Simulation summary

## ordered Al0.5Ga0.5N (space group P3m1)
PET-OMAD-S+D3(BJ) (machine-learned potential) results
formation energy: -0.89 eV/atom

## SrPbBi2 (space group P4/mmm)
r²SCAN results
formation energy: -0.49 eV/atom

## TaFeIrNi (space group Pmmm)
OFR2 results
remark: doubtful: it includes the strain energy of another functional's geometry
formation energy: -0.39 eV/atom

## BaAl2S4 (space group I422)
rSCAN results
remark: doubtful: it includes the strain energy of another functional's geometry
formation energy: -1.74 eV/atom

## Sr2NiO3F (space group P4/nmm)
PBEsol results
formation energy: -2.40 eV/atom

## Cd3Zn3SSe5 (space group P3m1)
PBEsol results
formation energy: -0.59 eV/atom

## Sc5MnPd4 (space group P4/mmm)
r²SCAN results
formation energy: -0.75 eV/atom

## Zr2NiBiP (space group P6_3/mmc)
BLYP results
remark: doubtful: it includes the strain energy of another functional's geometry
formation energy: -0.63 eV/atom